DFT results

At the DFT-PBEsol level, a Ca dopant on a La site (CaLa) in La2Rh3AuSb4 [C222] (1 in 6) shows a substitution energy of 1.11 eV. At the PET-OMat-S (machine-learned potential) level, a Si dopant on an As site (SiAs) (site 2 of 3) in CuSn2As3 [Cc] (1 in 18) shows a substitution energy of 0.57 eV. According to DFT-PBEsol, PdAu4Ag4 [I4/mmm] has a density of states within about 0.2 eV of the Fermi level of 0.253 states/eV per atom, a shear modulus (Hill average) of 42.32 GPa, a Young's modulus (Hill average) of 116.2 GPa, an elastic constant C11 of 211.1 GPa, an elastic constant C12 of 103.0 GPa and an elastic constant C13 of 138.5 GPa. At the DFT-r2SCAN level, a neutral Ti vacancy defect (VTi) (site 1 of 3) in SrTi2O5 [C2] (48-atom cell, from the pure elements) shows a formation energy of 12.69 eV. According to GAM, a neutral Ti vacancy defect (VTi) in TiCrCo2 [P4/mmm] (32-atom cell, from the pure elements) (remark: doubtful: it includes the strain energy of another functional's geometry) has a formation energy of 4.77 eV. At the optB86b-vdW level, a Br dopant on a Se site (BrSe) (8-fold site) in Pd3Se2 [Cmcm] (1 in 12) shows a density of states within about 0.4 eV of the Fermi level of 0.602 states/eV per atom. At the DFT-PBEsol level, a neutral Ba vacancy defect (VBa) (8-fold site) in Ba2SiSe4 [Ama2] (28-atom cell) (remark: doubtful: the moment doesn't fit the electron count, so bands are partly filled on this k-mesh) shows a net spin moment of the cell of 1.493 μB and a largest spin moment on one atom of 0.222 μB. According to DFT (LDA), CaZn2Al2 [I4/mmm] has a density of states within about 0.4 eV of the Fermi level of 0.355 states/eV per atom. According to DFT (LDA), a (110)-oriented Hf5Ru4Ni surface [P4/mmm] (9.0 Å film) has a work function of 4.54 eV. At the DFT-r2SCAN level, Tl3GaS4 [I422] shows a formation energy of -0.20 eV per atom. According to DFT-HSE06, a neutral Kr interstitial in PdCuP2O7 [C2] (33-atom cell, from the pure elements) (remark: not the ground state; doubtful: it includes the strain energy of another functional's geometry) has a formation energy of 2.40 eV. According to r²SCAN+D3(BJ), a sheet of NbWSnS6 [Cm] (1 layer) has a calculated band gap of 0.00 eV.